Computed values

GdFe6Ge6 in Cmcm was studied in PBE+U, where its volume equals 14 Å³ per atom.

RbNaMoF6 in P312 was studied in r²SCAN, where its volume equals 19 Å³ per atom.

Within MACE-MPA-0 (machine-learned potential), Mg2CdZn4O7 in R3m is found to have a volume of 13 Å³ per atom.

Mn2Ru4SiGe in #123 was studied in r²SCAN, where its volume equals 13 Å³ per atom.